First-principles data

Task: estimate the DFT-r2SCAN result for the vanadium ruthenium boride V2RuB2 (space group P4/mbm, no. 127).
Answer: real part of the dielectric function at 633 nm 5.1 and imaginary dielectric function ε2(633 nm) 24

Q: What does DFT-r2SCAN give for Pd2AuSn2 (space group P3m1)?
A: The real part of the dielectric function at 633 nm is -11 and the imaginary dielectric function ε2(633 nm) is 23.

Task: estimate the DFT-r2SCAN result for Zr2TiGa (space group P4/mmm).
Answer: real part of the dielectric function at 633 nm 2.0 and imaginary dielectric function ε2(633 nm) 30

Task: estimate the DFT-r2SCAN result for Ca2Pt4P3 (space group I-4m2).
Answer: real part of the dielectric function at 633 nm 1.7 and imaginary dielectric function ε2(633 nm) 14

Task: estimate the DFT-r2SCAN result for intermetallic PdZnInGa (space group I4mm, no. 107).
Answer: real part of the dielectric function at 633 nm -13 and imaginary dielectric function ε2(633 nm) 21

Q: What does DFT-r2SCAN give for intermetallic Sc6RuGa5 (space group Cmmm, no. 65)?
A: The real part of the dielectric function at 633 nm is 0.10 and the imaginary dielectric function ε2(633 nm) is 25.

Task: estimate the DFT-r2SCAN result for the strontium rhodium phosphide SrRh2P2 (space group I4/mmm, no. 139).
Answer: real part of the dielectric function at 633 nm 2.1 and imaginary dielectric function ε2(633 nm) 11

Q: What does DFT-r2SCAN give for the zirconium platinum germanide Zr2Pt9Ge (space group P4/mmm, no. 123)?
A: The real part of the dielectric function at 633 nm is 13 and the imaginary dielectric function ε2(633 nm) is 33.